Compound	Space group	Functional	Formation energy [eV per atom]
monoclinic PaTe3	P2_1/m	optB86b-vdW	-0.7
rhombohedral PdPbTe2F2	R-3m	r2SCAN	-1.3